Sc2CoAg in P4/mmm, at 3 GPa
functional: DFT-PBEsol
density of states within about 0.2 eV of the Fermi energy: 0.721 states/eV per atom
average Fermi velocity: 3.939 10⁵ m/s
near-EF spin polarization: 1.04 %
highest spin magnetic moment among all atomic sites: 0.476 Bohr magnetons

Lu2AsTe in R-3m, #166
functional: OFR2
density of states within about 0.2 eV of the Fermi energy: 0.346 states/eV per atom
average Fermi velocity: 6.498 10⁵ m/s

Ru3W2Ta4 in P-3m1, #164
functional: r²SCAN+SOC
density of states within about 0.2 eV of the Fermi energy: 0.868 states/eV per atom

Al2Ru3Ta in P4/mmm, #123
functional: DFT-HSE06
density of states within about 0.2 eV of the Fermi energy: 0.228 states/eV per atom
GH: 135.0 GPa
E_Hill: 341.4 GPa
elastic constant C11: 467.6 GPa
elastic constant C12: 130.0 GPa
elastic constant C13: 135.2 GPa

dihafnium nitride in I41/amd, #141
functional: WC
density of states within about 0.2 eV of the Fermi energy: 0.425 states/eV per atom

NiWTi2 in Fm-3m, #225
functional: DFT-HSE06
density of states within about 0.2 eV of the Fermi energy: 0.307 states/eV per atom
average Fermi velocity: 3.914 10⁵ m/s
GH: 88.77 GPa
E_Hill: 230.1 GPa
elastic constant C11: 326.0 GPa
elastic constant C12: 118.8 GPa

VNb3Ta2 in R-3m, #166
functional: DFT-HSE06
density of states within about 0.2 eV of the Fermi energy: 0.678 states/eV per atom

Al5AuZr in P4/mmm, #123
functional: r²SCAN-L
density of states within about 0.2 eV of the Fermi energy: 0.405 states/eV per atom

Sn2Ba in Imma, #74
functional: MN15-L
density of states within about 0.2 eV of the Fermi energy: 0.461 states/eV per atom

Pt2TaMgSr in I-4m2, #119
functional: DFT-r2SCAN
density of states within about 0.2 eV of the Fermi energy: 0.968 states/eV per atom
directionally averaged bare plasma frequency: 2.619 eV
ab-plane unscreened plasma frequency: 2.726 eV
c-axis unscreened plasma energy: 2.389 eV
directionally averaged resistivity–mean free path product: 15.40 10⁻¹⁶ Ω m²
ρ0λ within the basal plane: 15.17 10⁻¹⁶ Ω m²

Cu5Au in P4/mmm, #123
functional: SG4
density of states within about 0.2 eV of the Fermi energy: 0.277 states/eV per atom

TiAl2 in Cmcm, on the lattice of MoAl2
functional: HSEsol
density of states within about 0.2 eV of the Fermi energy: 0.461 states/eV per atom

CrAu2O2 in P-3m1, #164
functional: DFT-HSE06
remark: doubtful
density of states within about 0.2 eV of the Fermi energy: 0.239 states/eV per atom

Hf2ZrN in Immm
functional: r²SCAN+SOC
density of states within about 0.2 eV of the Fermi energy: 0.539 states/eV per atom
average Fermi velocity: 3.386 10⁵ m/s

tantalum(II) oxide in R-3m, #166
functional: DFT (LDA)
density of states within about 0.2 eV of the Fermi energy: 0.411 states/eV per atom
average Fermi velocity: 8.078 10⁵ m/s

vanadium(II) selenide in P63/mmc, #194, -1.6% biaxial strain parallel to (0001)
functional: DFT-r2SCAN
remark: not the ground state
density of states within about 0.2 eV of the Fermi energy: 0.081 states/eV per atom
near-EF spin polarization: 46.50 %
highest spin magnetic moment among all atomic sites: 2.707 Bohr magnetons
strain energy: 4.758 meV/atom
average in-plane stress (σxx + σyy)/2 (tensile > 0): -2.515 GPa

ZrSc2N3 in Immm, #71
functional: DFT-r2SCAN
density of states within about 0.2 eV of the Fermi energy: 0.184 states/eV per atom
directionally averaged bare plasma frequency: 5.599 eV
directionally averaged resistivity–mean free path product: 13.64 10⁻¹⁶ Ω m²

Pt8Ta in I4/mmm, #139
functional: r²SCAN-L
density of states within about 0.2 eV of the Fermi energy: 0.894 states/eV per atom

In2CuAu in Amm2
functional: DFT-HSE06
density of states within about 0.2 eV of the Fermi energy: 0.321 states/eV per atom

Ni2Cr in P63/mmc, #194
functional: DFT-r2SCAN
density of states within about 0.2 eV of the Fermi energy: 1.130 states/eV per atom

MoTiCAs in P63mc, #186
functional: DFT-PBEsol
density of states within about 0.2 eV of the Fermi energy: 0.498 states/eV per atom
GH: 118.6 GPa
E_Hill: 299.7 GPa
elastic constant C11: 336.8 GPa
elastic constant C12: 112.2 GPa
elastic constant C13: 172.0 GPa

AuMoZr2 in Fm-3m, #225, +3% biaxial strain parallel to (001)
functional: DFT-PBEsol
density of states within about 0.2 eV of the Fermi energy: 0.825 states/eV per atom
average Fermi velocity: 3.811 10⁵ m/s
strain energy: 18.43 meV/atom
average in-plane stress (σxx + σyy)/2 (tensile > 0): 5.416 GPa

GaBNSb in P3m1, #156
functional: TM
density of states within about 0.2 eV of the Fermi energy: 0.133 states/eV per atom
ab-plane unscreened plasma frequency: 3.076 eV
directionally averaged resistivity–mean free path product: 39.76 10⁻¹⁶ Ω m²
ρ0λ within the basal plane: 31.61 10⁻¹⁶ Ω m²

ZnCo2Nb in Fm-3m, #225, -1.2% biaxial strain parallel to (001)
functional: DFT-HSE06
density of states within about 0.2 eV of the Fermi energy: 0.378 states/eV per atom
near-EF spin polarization: -40.87 %
highest spin magnetic moment among all atomic sites: 1.861 Bohr magnetons

RhVSb in F-43m, #216
functional: DFT-r2SCAN
density of states within about 0.2 eV of the Fermi energy: 0.693 states/eV per atom
average Fermi velocity: 2.015 10⁵ m/s
near-EF spin polarization: 99.39 %
highest spin magnetic moment among all atomic sites: 1.266 Bohr magnetons

In3AgLa in I4mm, #107
functional: DFT-r2SCAN
density of states within about 0.2 eV of the Fermi energy: 0.263 states/eV per atom
directionally averaged bare plasma frequency: 3.597 eV
ab-plane unscreened plasma frequency: 4.169 eV
c-axis unscreened plasma energy: 2.013 eV
directionally averaged resistivity–mean free path product: 31.11 10⁻¹⁶ Ω m²
ρ0λ within the basal plane: 24.30 10⁻¹⁶ Ω m²

LaAl in Pm-3m, #221
functional: DFT-HSE06
density of states within about 0.2 eV of the Fermi energy: 0.217 states/eV per atom
average Fermi velocity: 6.777 10⁵ m/s

Rh2FeTi3 in P4/mmm, #123
functional: vdW-DF2
remark: doubtful
density of states within about 0.2 eV of the Fermi energy: 0.935 states/eV per atom

Sn2Ga in C2/m, #12
functional: HISS
density of states within about 0.2 eV of the Fermi energy: 0.416 states/eV per atom
average Fermi velocity: 12.48 10⁵ m/s

NiLaSc2 in P4mm, #99
functional: HISS
density of states within about 0.2 eV of the Fermi energy: 1.000 states/eV per atom
average Fermi velocity: 2.528 10⁵ m/s

ZnNi2Au in I-4m2, #119
functional: optB86b-vdW
density of states within about 0.2 eV of the Fermi energy: 1.051 states/eV per atom
average Fermi velocity: 2.423 10⁵ m/s

PtTe2 in P-3m1, -1% uniaxial strain along [11-20]
functional: DFT-r2SCAN
density of states within about 0.2 eV of the Fermi energy: 0.373 states/eV per atom
average Fermi velocity: 5.058 10⁵ m/s
strain energy: 0.820 meV/atom
tension-positive uniaxial stress: -1.044 GPa